Calculated properties

According to OFR2, tetragonal ZrCs2ClBr5 in I4mm has a ΔHf of -2.00 eV/atom.
At the WC level, orthorhombic MnHg2PN4 in Fmm2 (remark: doubtful: it includes the strain energy of another functional's geometry) shows a ΔHf of -0.15 eV/atom.
According to MS-B86bl, monoclinic NbHfS4 in P2/m (remark: doubtful: it includes the strain energy of another functional's geometry) has a ΔHf of -1.17 eV/atom.
At the BEEF-vdW level, Pt3Cu7 in Cm (remark: doubtful: it includes the strain energy of another functional's geometry) shows a ΔHf of -0.04 eV/atom.